crystal  symmetry  functional  average volume per atom [Å3/atom]
Zn2ScAl3O8  Cm, no. 8  DFT-PBEsol  10.3